Simulation summary

Crystal; Space group; Case; Method; Remark; Result
α-quartz silica; -; Va_O–C_Si center, μ_tot(q = -1) = 1 μB, μ_tot(q = -2) = 0 μB; HISS; "it has rearranged away from the named sites; such values missed their lab check"; "relaxation energy (charge -1, from the geometry of charge -2) 1.39 eV; Huang Rhys factor (charge -1, from the geometry of charge -2) 40; effective phonon energy (charge -1, along the -1/-2 configuration coordinate) 28 meV; relaxation energy (charge -2, from the geometry of charge -1) 1.33 eV; Huang Rhys factor (charge -2, from the geometry of charge -1) 36; effective phonon energy (charge -2, along the -1/-2 configuration coordinate) 30 meV"
bare Ge(100) p(2×2) surface with tilted dimers; -; "W atom (in F4W; bonded to 4 F, and to 3 Ge of the surface) of the adsorbed product of the step WF5* → WF4* + F* (earlier: WF6 dissociates at its bond to F), at a coverage of 0.78/nm²"; r²SCAN ΔSCF on r²SCAN+rVV10 geometries; "not checked against measurements; the product may have lower forms; less sure, as electrons probably drifted into a level that the hole pulls down; less sure for a transition metal in a compound"; "core-level W 4f7/2 binding-energy shift (relative to W bonded to 6 F in gaseous WF6) -6.86 eV; final-state (screening) part of the W 4f7/2 shift (relative to W bonded to 6 F in gaseous WF6) -3.71 eV"
H at a subsurface interstitial site of the C54-phase TiSi₂(131) surface terminated by both Si and Ti; -; a < b < c convention, 1.4 H nm⁻², most stable subsurface site at depth ≤ 2.15 Å; rev-vdW-DF2; -; "vibrational frequency of H in the fixed host (lowest of three modes) 503 cm⁻¹; vibrational frequency of H in the fixed host (middle of three modes) 1107 cm⁻¹; vibrational frequency of H in the fixed host (highest of three modes) 1405 cm⁻¹"
amorphous oxide of In and Zn in the atomic ratio 2:1; -; "In atom (bonded to 5 O and 1 H; to 6 O without the defect; 2.15 Å from the defect) at an O vacancy holding one H (charge +1; as H on metal; the missing O was bonded to 3 In; nearest metals In at 2.0 Å, In at 2.3 Å, In at 2.4 Å, In at 3.1 Å and In at 3.2 Å)"; DFT (r2SCAN); "such values missed their lab check, which had only other elements; a learned potential made the glass; the structure isn't a minimum in HSE06"; "quadrupole coupling C_Q of ¹¹⁵In -164 MHz; field-gradient asymmetry η 0.55"
SiH₃CH₃* ⟶ SiH₂CH₃* + H* on a 20.2 nm⁻² Rh-precovered, Si-terminated RhSi(011) surface (MnP type, b < a < c); -; 1.58 nm² surface supercell; optB88-vdW//rev-vdW-DF2; "the same calculation in rev-vdW-DF2 missed its lab check on clean surfaces' barriers; the saddle has no imaginary mode on a rigid slab; the saddle is mainly another motion than the bond's breaking; further bonds break past the saddle"; "reverse activation barrier from the separately adsorbed products 1.98 eV; energy of the transition state relative to the gas-phase reactant -1.10 eV"
diffusion of the interstitial N along the (112)[1-10] symmetric tilt grain boundary in C11b WSi2; -; -; RPBE; not checked against measurements; segregation energy from the same defect in bulk WSi2 (negative if bound) -1.28 eV
reaction Si2Cl6* → 2 SiCl3* on Si-terminated IrSi(011) (axes b < a < c) precovered with 5.1 F per nm²; -; 1.57 nm² surface supercell; optB88-vdW//rev-vdW-DF2; "the same calculation in rev-vdW-DF2 missed its lab check on clean surfaces' barriers; only an estimate, as no saddle converged"; "activation barrier from the adsorbed reactant 2.44 eV; energy of the transition state relative to the gas-phase reactant 1.67 eV"
tetragonal ordered Ga₀.₅Al₀.₅Sb; No. 115; Mn_Ga center, ordered structure, atoms exchanged with the bulk elements; r²SCAN+rVV10 with HSE06 band edges; not checked against measurements; "formation energy with Fermi level in mid gap 0.56 eV; most stable charge with Fermi level in mid gap -1 e"
Ga₂O₃ (amorphous); -; "Ga atom (with a share of the trapped electrons; neighbours O at 1.91, 1.93 and 2.02 Å; nearest metal Ga at 2.40 Å; 1.63 Å from the defect) at an O vacancy holding one H (charge -1; as H on metal; the missing O was bonded to 3 Ga; nearest metals Ga at 1.6 Å, Ga at 1.9 Å, Ga at 2.1 Å, Ga at 3.2 Å and Ga at 3.4 Å)"; DFT (r2SCAN); "a learned potential made the glass; metals trap two of the electrons"; gain of s electrons in the atom's sphere (relative to the same atom without the defect) 0.18
the reaction Si3H8* + Cl* → SiH3SiH2SiH2* + HCl* on Si-terminated NiSi2(111) precovered with 8.7 Cl per nm²; -; 1.15 nm² cell; r²SCAN+rVV10//rev-vdW-DF2; "not checked against measurements; the surface itself rearranges; the layer rearranges into a higher form than its reference, and a lower one may exist"; reaction energy (each species adsorbed separately) 0.64 eV
otherwise H-terminated Si(110); -; reaction BH3(g) → BH2* + H* (dissociative adsorption) at two bonded surface atoms (bare Si and bare Si), surface cell area 1.25 nm²; HSE06-D3(BJ)//r²SCAN+rVV10 with a CCSD(T) cluster correction; "r2SCAN+rVV10 missed its lab check on barriers; a higher saddle may lie on the way; the saddle covers only a later part of the step; the saddle covers only part of the step"; reverse barrier 0.40 eV
reaction OH* → H* + O* on Al/Cu-terminated η2-CuAl(001) (axes b < c < a); -; -; rev-vdW-DF2; -; "O-H distance in the transition state (breaking bond) 1.45 Å; magnitude of the transition state's imaginary frequency (rigid slab) 1312 cm-1; net Bader charge on the adsorbate in the transition state -1.50 e; zero-point correction to the forward barrier -0.19 eV"
RuAl(110) with 9.0 F per nm² on its terrace; -; etch step *RuF4 + *F → RuF5(g) (the Ru is an adatom, and takes F from the terrace), 1.00 nm² cell; rev-vdW-DF2//r²SCAN+rVV10; "not checked against measurements; includes a rearrangement of the surface; its electronic state is in doubt; other bonds change too; r2SCAN+rVV10's magnetism here may be an artefact"; "activation barrier (from the start of the path) 0.50 eV; reverse barrier (from the adsorbed products) 0.01 eV"
Ag(111) (clean surface); -; ordered monolayer of the phosphonic acid C11H23O3P (R-PO(OH)2 → RPO3H* + ½ H2, R = undec-10-enyl), 4.63 molecules/nm², 1 per cell; rev-vdW-DF2; this kind of calculation missed its lab check; monolayer thickness (from the uncoated surface's top atom to the molecules', not counting H) 14.4 Å
fluorinated m-HfO₂(001) with 7.6 bridging F/nm²; -; "surface Hf atom (bonded to 4 O and 2 F, and to F of the adsorbate; 1.0 Å below the adsorbate-free surface's top heavy atom) beside intact adsorbed SiF4, at a coverage of 0.95/nm²"; r²SCAN ΔSCF on r²SCAN+rVV10 geometries; "its lab check passed, but had no case like this; one of several forms of this termination; the surface is metastable, as it has a lower form; at best metastable, as a reacted form is lower; less sure for a transition metal in a compound"; "core-level Hf 4f7/2 binding-energy shift (relative to the substrate's own line) 0.88 eV; initial-state part of the Hf 4f7/2 shift (relative to the substrate's own line) 0.56 eV; final-state (screening) part of the Hf 4f7/2 shift (relative to the substrate's own line) 0.32 eV"
amorphous oxide of In and Zn in the atomic ratio 1:3; -; "O atom (bonded to 1 In and 3 Zn; 2.83 Å from the defect) at an O vacancy holding one H (charge +1; as H on metal; the missing O was bonded to 2 In and 2 Zn; nearest metals Zn at 1.9 Å, Zn at 2.2 Å, In at 2.4 Å, In at 2.4 Å and Zn at 3.1 Å)"; LAK on r²SCAN geometries; "such values missed their lab check; a learned potential made the glass"; quadrupole coupling C_Q of ¹⁷O 1.62 MHz
wurtzite aluminum nitride; No. 186; Nᵢ–Y_Al center, most stable configuration of each charge state; DD-r²SCAN; not checked against measurements; "relaxation volume (charge +1, Fermi level at the valence band top) 22.8 Å³; relaxation volume (charge +1, Fermi level at the conduction band bottom) 29.8 Å³; slope of the formation energy with tensile biaxial strain in the (001) plane (charge +1, Fermi level at the valence band top) -538 meV/%; slope of the formation energy with tensile strain under uniaxial stress along [100] (charge +1, Fermi level at the valence band top, minimum over orientations) -236 meV/%; slope of the formation energy with tensile strain under uniaxial stress along [100] (charge +1, Fermi level at the valence band top, maximum over orientations) -125 meV/%"
the aqueous cleavage of the Si-N bond of Si(NH2)2F-NHSiH3 (a cluster model of silicon nitride) by OH⁻; -; 6 further explicit waters, etchant at 1 mol/L, associative path; ωB97M-V/C-PCM//B3LYP-D4; "this method missed its lab check; ωB97M-V's Si-N barriers are far below those from measured etch rates"; "Gibbs energy barrier at 25 °C (largest rise from the reactants or any minimum reached first) 47.6 kJ/mol; log10 of the Eyring rate per bond in s⁻¹ (25 °C, 1 mol/L of etchant) 4.5"
amorphous oxide of In and Zn in the atomic ratio 1:5; -; O atom (bonded to 1 In and 3 Zn at 1.92 to 2.28 Å), no defects, quench #3; LAK on r²SCAN geometries; "such values missed their lab check; a learned potential made the glass"; quadrupole coupling C_Q of ¹⁷O -2.05 MHz
the reaction NH2NH* → NH2N* + H* on Pt(111); -; -; RPBE//rev-vdW-DF2; -; activation barrier from the adsorbed reactant 1.30 eV
Ta2C; P-3m1; dissolved Sc, rich limits set by the pure elements or spontaneous vacancies, ignoring other compounds; RPBE on r²SCAN geometries; the same calculation in r2SCAN missed its lab check; "equilibrium activation energy of diffusion by Ta vacancies, from its most stable site (Ta-rich) 8.19 eV; equilibrium activation energy of diffusion by Ta vacancies, from its most stable site (C-rich) 7.20 eV"
Ni(iPr-dad)2/HI/H₂ thermal ALD of Ni on Ni(111); -; doses: 10 Pa for 2 s then 100 Pa for 10 s then 100 Pa for 10 s, with 5 s purges, iPr-dad: 1,4-diisopropyl-1,4-diazabutadiene; a mean-field microkinetic model on optB88-vdW//rev-vdW-DF2 (worse than guessing on published processes); "this model missed its lab check; the model has no sink for the precursor's carbon, so any that stays limits growth; no growth of Ni, with solid C favoured; that may be false, as this functional puts deposition too far uphill"; net Ni growth per cycle (100 °C) 0.00 atoms/nm²
amorphous HfAl2O5; -; one Kr atom, at one cell's lowest site, centred 2.19 Å from the nearest atom of the undisturbed glass, closest contact Kr to O 2.75 Å; r²SCAN+rVV10; "not checked against measurements; a learned potential made the glass"; "solution energy (from the free gas, negative if bound) 1.62 eV; zero-point correction to the solution energy 0.02 eV"
m-zirconia; -; Nb_Zr–C_O center, charge +3, on the O site with 3 Zr at 2.05 to 2.16 Å, atom: O with 1 C at 1.49 Å, 1 Nb at 2.13 Å and 2 Zr at 2.36 to 2.51 Å, 1.5 Å from the defect; PBEsol ΔSCF on r²SCAN geometries; such values missed their lab check; "core-level O 1s binding-energy shift (relative to the same site in the perfect crystal) 2.16 eV; core-level O 1s binding-energy shift (relative to the mean over O's sites in the perfect crystal) 1.94 eV"
Mo(PF₃)₆* on H-precovered Mo(110), 4.6 H nm⁻²; -; 1.75 nm² surface supercell; rev-vdW-DF2; a ligand is bound by another atom than usual; "net Bader charge on the adsorbate -0.68 e; work function change on adsorption 0.53 eV; highest harmonic wavenumber of the adsorbate 899 cm-1"
antipolar orthorhombic (Pbca) Hf0.5Zr0.5O2 with uncompensated vacancies on 3.12% of the O sites; -; clamped to the polar phase's (001) plane at -2% biaxial strain, in its own lowest orientation, one quasi-random Hf16Zr16O62 cell; HSE06 on r²SCAN+rVV10 geometries; not checked against measurements; calculated band gap (counting any defect levels) 2.37 eV
diamond (carbon); -; Ca_C center, neutral defects at 1e20 cm⁻³; HSE06 (partly with r²SCAN force constants) + T-matrix and Boltzmann transport; "the same calculation in r2SCAN missed its lab check; rough, as its electronic state depends on the k-points"; "mean phonon-defect scattering rate (4 THz) 1.5 ns⁻¹; mean phonon-defect scattering rate (6 THz) 69 ns⁻¹; mean phonon-defect scattering rate (8 THz) 190 ns⁻¹; mean phonon-defect scattering rate (12 THz) 160 ns⁻¹; mean phonon-defect scattering rate (16 THz) 160 ns⁻¹; mean phonon-defect scattering rate (24 THz) 140 ns⁻¹"
cubic Co (cobalt); No. 225; open ledge with line direction [112̄] on the (111)-oriented surface, no reconstruction, monolayer-high, from the (132) vicinal surface with 4.9 Å wide terraces; DFT (PBEsol); the same calculation in r2SCAN+rVV10 missed its lab check; "step formation energy per period 951 meV; step formation energy per length 224.2 meV/Å"
In₂O₃ (amorphous); -; "In atom (bonded to 5 O; 3.09 Å from the defect) at an O vacancy with one H 2.8 Å away (charge -1; as H on metal; the missing O was bonded to 4 In; the metals nearest to the vacant site are In at 1.8 Å, In at 2.1 Å, In at 2.1 Å, In at 2.6 Å and In at 3.7 Å)"; LAK on r²SCAN geometries; "such values missed their lab check, which had only other elements; a learned potential made the glass; it may ionize in a larger cell; metals trap two of the electrons, and in HSE06 such forms are almost never as stable as charge +1"; quadrupole coupling C_Q of ¹¹⁵In 344 MHz
zincblende boron phosphide; No. 216; Tiᵢ center, defect charge +1, spin moment 3 μB, concentration 1·10²⁰ cm⁻³, neglecting scattering by free electrons and holes; HSE06 (partly with r²SCAN force constants) + T-matrix and Boltzmann transport; "the same calculation in r2SCAN missed its lab check on dopants that give free carriers; leaves out scattering by the defect's spin or reorientation"; "mean phonon-defect scattering rate from the force-constant change alone (1.5 THz) 0.038 ns⁻¹; mean phonon-defect scattering rate from the force-constant change alone (2 THz) 0.12 ns⁻¹; mean phonon-defect scattering rate from the force-constant change alone (3 THz) 0.66 ns⁻¹; mean phonon-defect scattering rate from the force-constant change alone (4 THz) 2.3 ns⁻¹; mean phonon-defect scattering rate from the force-constant change alone (6 THz) 19 ns⁻¹; mean phonon-defect scattering rate from the force-constant change alone (8 THz) 130 ns⁻¹"
reaction Co(iPr-dad)2* → Co(iPr-dad)* + iPr-dad* on Si-terminated CoSi2(111) precovered with 6.1 H per nm²; -; 1.49 nm² cell, iPr-dad: 1,4-diisopropyl-1,4-diazabutadiene; rev-vdW-DF2; a structure isn't fully relaxed; "Co-N distance in the transition state (breaking bond) 2.49 Å; magnitude of the transition state's imaginary frequency (rigid slab) 67 cm-1; net Bader charge on the adsorbate in the transition state 0.10 e; zero-point correction to the forward barrier -0.02 eV"
substitutional Rh at a site 2.2 Å below the W(110) surface; -; -; r²SCAN+rVV10 on rescaled rev-vdW-DF2 geometries; the same calculation in rev-vdW-DF2 missed its lab check on pure metals; "substitution energy (Rh taken from solid Rh, W returned to solid W) 0.94 eV; segregation energy (from the like site 4.4 Å deep, negative if this site is favored) -0.02 eV"